Calculated properties

Compound & System & Functional & Remark & Result \\
\hline
reaction Rh(acac)(CO)2* + O* → Rh(CH3C(O)CHC(CH2)O)(CO)2* + OH* on Rh(111) precovered with 7.6 O per nm² & 1.57 nm² cell, acac: acetylacetonate & harmonic transition-state theory on rev-vdW-DF2 & this method missed its lab check on clean surfaces' barriers; the layer rearranges into a higher form than its reference, and a lower one may exist; the search may have missed a lower arrangement of the layer; may be too fast, as any rise to the separated fragments isn't counted & log10 of the forward rate coefficient in s⁻¹ per surface site at 200 °C, for unit coverages of the reactants 3.9; log10 of the forward rate coefficient in s⁻¹ per surface site at 300 °C, for unit coverages of the reactants 5.4; log10 of the forward rate coefficient in s⁻¹ per surface site at 400 °C, for unit coverages of the reactants 6.4 \\
surface reaction Al(CH3)2_ads → Al(CH3)_ads + CH3_ads over Mo(110) & - & harmonic transition-state theory on optB88-vdW//rev-vdW-DF2 & the same calculation in rev-vdW-DF2 missed its lab check on barriers; no saddle, as the path falls straight to the products & log10(kf/s⁻¹) at 200 °C 12.1; log10(kf/s⁻¹) at 300 °C 12.1; log10(kf/s⁻¹) at 400 °C 12.1; log10 of the reverse reaction rate per site in s⁻¹ at unit coverages and 300 °C 6.6 \\
reaction Ru(tmm)(CO)3* → Ru(tmm)(CO)2* + CO* on Ru(10-15) & tmm: trimethylenemethane & harmonic transition-state theory on optB88-vdW//rev-vdW-DF2 & the same calculation in rev-vdW-DF2 missed its lab check on barriers; an earlier saddle may be higher; it probably has a faster way to split; the saddle is mainly another motion than the bond's breaking & log10(kf/s⁻¹) at 200 °C 11.4; log10(kf/s⁻¹) at 300 °C 11.6; log10(kf/s⁻¹) at 400 °C 11.7; log10 of the reverse reaction rate per site in s⁻¹ at unit coverages and 300 °C 3.5; log₁₀ of the surface reaction probability per collision from the gas phase at 300 °C 0.0 \\
reaction CCHCHCCCHO* + O* → CCHCHCCCO* + OH* on the Ir(211) surface & - & harmonic transition-state theory on optB88-vdW//rev-vdW-DF2 & the same calculation in rev-vdW-DF2 missed its lab check on barriers & log10 of the forward rate coefficient in s⁻¹ per surface site at 200 °C, for unit coverages of the reactants -3.7; log10 of the forward rate coefficient in s⁻¹ per surface site at 300 °C, for unit coverages of the reactants -0.8; log10 of the forward rate coefficient in s⁻¹ per surface site at 400 °C, for unit coverages of the reactants 1.3; log10 of the reverse reaction rate per site in s⁻¹ at unit coverages and 300 °C 0.3 \\